Randomly placed Ag atoms on Cu sites in Cu (Fm-3m) (25.0 per 100 lattice sites) was studied in DFT (PBEsol), where its typical dNN(Ag–Ag) equals 2.68 Å, its typical nearest-neighbor distance from Ag to Cu equals 2.57 Å and its typical dNN(Cu–Cu) equals 2.49 Å.